Simulation summary

the coincidence interface of Al-terminated θ-CuAl2(001) with TiN(001), matched at 1:4 surface cells, rotated by 0°, TiN strained by 0.3% and 0.3% by PBEsol (remark: the same calculation in r2SCAN missed its lab check; an idealized interface) -> work of adhesion of the interface 1.88 J/m², W<sub>sep</sub>, each face keeping its interfacial atoms 1.88 J/m²
a-In–Ga–Zn–O with cation ratio In:Ga:Zn = 2:1:1, In atom (with a share of the trapped electrons; neighbours O at 2.08, 2.17, 2.18 and 2.22 Å; nearest metal Zn at 2.65 Å; 1.86 Å from the defect) at an O vacancy (charge 0; the missing O was bonded to 3 In and 1 Zn; nearest metals Zn at 1.8 Å, In at 1.9 Å, In at 2.1 Å, In at 2.2 Å and In at 3.6 Å) by HSE06 on r²SCAN geometries (remark: such values missed their lab check, which had only other elements; a learned potential made the glass; includes a lasting rearrangement of the glass) -> ¹¹⁵In nuclear quadrupole coupling constant (C_Q) -215 MHz, asymmetry η<sub>Q</sub> of the quadrupole coupling tensor 0.72
bulk InAs (F-43m) in which S substitutes for 6.25% of the As (N_S = 1.1×10²¹ cm⁻³), periodic array of neutral dopants, at the undoped r2SCAN+rVV10 lattice, no spin-orbit coupling by HSE06 on r²SCAN geometries (remark: not checked against measurements) -> VBM shift upon doping, with host-core alignment -0.134 eV, band-unfolding weight of the VBM state 95 %, fraction of the valence band edge state on sulfur 2.2 %, dopant-induced CB edge shift (host-core reference) -0.219 eV, Bloch character retained by the conduction band edge 98 %, S-projected weight of the conduction-band edge 2.8 %
pair of neutral Sc and As atoms in vacuum, lowest electronic state found, head-on collision, by centre-of-mass energy by scalar-relativistic LDA (remark: not checked against measurements) -> distance of closest approach at 1 eV 1.721 Å, distance of closest approach at 3 eV 1.656 Å, distance of closest approach at 10 eV 1.497 Å, distance of closest approach at 30 eV 1.280 Å, distance of closest approach at 100 eV 1.015 Å, distance of closest approach at 300 eV 0.765 Å
CuAl2 (I4/mcm), I migration by the interstitial mechanism, on the way I takes a site of Al and pushes that atom out, in the fastest direction, along [001], under 1 bar of I2, as if the solution stayed dilute and no compound formed by RPBE + harmonic transition-state theory on rescaled r²SCAN geometries and vibrations (remark: not checked against measurements; the small cell strains the interstitial, raising its energy; the small cell strains the saddle, raising its energy; the whole cell distorts at a saddle, so it may depend much on the cell's size; one saddle of the network is mostly a move of host atoms, with an assumed prefactor) -> log₁₀[Φ/(atoms m⁻¹ s⁻¹)] at 100 °C -45.5, log₁₀[Φ/(atoms m⁻¹ s⁻¹)] at 400 °C -17.3, log₁₀[Φ/(atoms m⁻¹ s⁻¹)] at 800 °C -4.2
bare W(110), reaction Hf(OtBu)4 → Hf(OtBu)3* + OtBu* (Hf(OtBu)4 = tetrakis(tert-butoxo)hafnium) at a full inhibitor layer of ethanol (bound by EtOH → C2H5O* + ½ H2; 6.7 per nm²), less one molecule per cell,, 1.48 nm² cell, gas at 10 Pa by transition-state theory on rev-vdW-DF2//r²SCAN+rVV10 (remark: not checked against measurements; a higher saddle may lie on the way; an inhibitor lifts off the surface, over an unknown barrier; from a constrained structure, not a true saddle; includes a rearrangement of the surface; the inhibitors move aside, over an unknown barrier; the reference layer relaxed to a lower form; with estimated vibrations) -> log10[k(250 °C)/s⁻¹] for the adsorbed precursor state reacting -9.4
Cu (111), bare, reaction benzotriazole → C6H5N3* (with its ring open), 0.88 nm² cell by RPBE//r²SCAN+rVV10 (remark: not checked against measurements) -> reaction energy before product desorption, relative to the separated reactants 1.33 eV
P42/mnm SnO<sub>2</sub> with [Ta_Sn] = 1.1×10²¹ cm⁻³ (4.17% of Sn sites), periodic array of neutral dopants, at the undoped r2SCAN lattice, no spin-orbit coupling by TASK on r²SCAN geometries (remark: not checked against measurements) -> band velocity renormalization v/v<sub>undoped</sub> at the Fermi surface (corrected for Brillouin-zone folding) 0.96, Bloch character of the unfolded band at the Fermi energy 97 %, Ta-projected weight of the band at E<sub>F</sub> 0.6 %, pre-doping band weight on the replaced atom at E<sub>F</sub> 2.3 %
monoclinic ZrO<sub>2</sub>, Cu-for-Zr substitution, charge +2, spin 3/2, about C1 symmetry, nucleus: Cu with 4 O at 1.80 to 1.84 Å, part of the defect, 1.84 Å from the atom with the most spin by PBEsol on HSE06 geometries (remark: transition-metal guests' couplings missed their lab check; a lower, rearranged state exists; the ground state is unsure) -> isotropic ⁶³Cu HFCC -25.2 MHz, axial hyperfine parameter b of copper-63 (A∥ = a<sub>iso</sub> + 2b) 9.37 MHz
gas-phase reaction Nb(NtBu)(OiPr)3 → Nb(NtBu)H(OiPr)2 + Me2CO by ωB97M-V//PBE0-D3(BJ) (remark: not checked against measurements; the saddle lies below the separated products) -> ΔH‡_298K for a single step 180.1 kJ mol⁻¹, one-step activation free energy at 298 K and 1 bar 175 kJ mol⁻¹, one-step activation free energy at 500 K and 1 bar 172 kJ mol⁻¹, one-step activation free energy at 700 K and 1 bar 169 kJ mol⁻¹
Zn substituting for Ti at the (011) twin boundary in C54 TiSi2, 3.53 solute atoms per nm², with a the shortest axis and c the longest by LAK + Landauer transport (remark: the same calculation in r2SCAN missed its lab check on pure metals' clean boundaries; may not be converged) -> ΔRA relative to the clean boundary 2 fΩ m², area-normalized resistance 2.82 fΩ m², average probability of electron reflection 63.4 %, areal Landauer conductance 0.2251 ×10¹⁵ S/m²
the aqueous oxidation of the Si-Si bond of SiH-Si under the dimer of a nine-atom cage cut from Si(100) and capped with H (a cluster model of silicon) by H2O2, 3 further explicit waters, etchant at 1 mol/L, multistep oxidation by ωB97M-V/C-PCM//B3LYP-D4 (remark: this method missed its lab check) -> Gibbs free energy barrier at 25 °C (largest rise from the reactants or any preceding minimum) 138.2 kJ mol⁻¹, log10 of the Eyring rate constant per bond (s⁻¹) at 25 °C and 1 M etchant -11.4
wurtzite AlN alloyed with B at 8.33% of the cation sites, (0001) film at -1% biaxial strain, one quasi-random Al44B4N48 cell by PBEsol (remark: not checked against measurements) -> a lattice parameter 3.039 Å, lattice constant c 4.943 Å
a-In–Ga–Zn–O with cation ratio In:Ga:Zn = 4:1:1, O atom (bonded to 3 In and 1 Ga at 1.94 to 2.55 Å), defect-free, quenched sample 4 by LAK on r²SCAN geometries (remark: such values missed their lab check; a learned potential made the glass) -> C_Q (e²qQ/h) of ¹⁷O 2.88 MHz
Si substituting for Al at the coincidence interface of RhAl(110) with O-terminated α-quartz SiO2(0001), substituting on the most compressed Al site, one solute atom per 1.25 nm², matched at 10:6 surface cells, rotated by 0°, SiO2 strained by 0.9% and -1.1% by r²SCAN (remark: not checked against measurements; an idealized interface, with no sites tried inside the SiO2; the partner has distorted; the solute relaxes over 1 Å off that site) -> solute segregation energy, referenced to a substitutional site in bulk RhAl (negative values favour segregation) -0.18 eV
gas-phase dissociative ionization e⁻ + ZnMe(CF3) → ZnMe⁺ + CF3 + 2 e⁻ by ωB97M-V//ωB97X-D3(BJ) (remark: not checked against measurements) -> thermodynamic energy threshold E<sub>thr</sub> at 0 K 10.54 eV